First-principles data

With PBEsol, we obtain for CoAu5 (space group P4/mmm) (-0.75% (001) biaxial strain) a volume of 15.9 Å³/atom.